Simulation summary

DFT-LDA run on In4GaAsSb4 (Imm2), under biaxial strain of +2.4% in the (001) plane finished: calculated band gap = 0.00 eV
Hartree-Fock run on ZrGe2O6 (P-31m) finished: calculated band gap = 14.66 eV
HSE06 hybrid DFT run on Mg6In2N (Fm-3m) finished: calculated band gap = 0.00 eV
HISS+SOC run on VWIr2 (Cmmm) finished: calculated band gap = 0.00 eV
DD-r2SCANH run on MgGaAlO4 (Imma), on the lattice of MgInAlO4 finished: calculated band gap = 6.42 eV
HSE06 hybrid DFT run on Mg3Hf3Cu3Zn2In (Imm2) finished: calculated band gap = 0.00 eV
HISS run on Sr3CaZn2N3Cl3 (Cm) finished: calculated band gap = 3.47 eV
HSE06 hybrid DFT run on La4Sc2O9 (Cm) finished: calculated band gap = 4.64 eV
HISS+SOC run on Hf3ZrC2N2 (Cmmm) finished: calculated band gap = 0.00 eV
CAM-B3LYP run on mercuric cyanamide (P21/c), under biaxial strain of -3% in the (010) plane finished: calculated band gap = 6.02 eV
GW (G₀W₀@r2SCAN) run on Sc2InAlN4 (R3m) finished: calculated band gap = 2.06 eV
HSE06 hybrid DFT run on Sc2CoIn (P4/mmm) finished: calculated band gap = 0.00 eV
LDA (VWN) run on BaMgIn3 (I-4m2) finished: calculated band gap = 0.00 eV
LAK run on Rb2TiCl6 (P-3m1) finished: calculated band gap = 2.62 eV
HISS run on Ti2CoRuPt2Al2 (C222) finished: calculated band gap = 0.00 eV
MS-B86bl run on ZrCoNiZn (F-43m), uniaxial strain ∥ [111]: -0.5% finished: calculated band gap = 0.00 eV